## amorphous gallium zinc oxide (Ga:Zn = 5:1 in atomic ratio) with interstitial oxygen, site-averaged
HSE results
remark: a learned potential made the glass; not checked against measurements; a lower hop is often missed
lowest single-hop barrier (charge -2, the spare oxide ion moves on): 1.04 eV

## interstitial H in amorphous In-Al-Zn oxide (In:Al:Zn = 3:1:2), mean over 6 sites with 2 In + 1 Zn around the hydroxyl's O
HSE results
remark: a learned potential made the glass; not checked against measurements
lowest single-hop barrier (charge +1, the proton moves to another O): 0.64 eV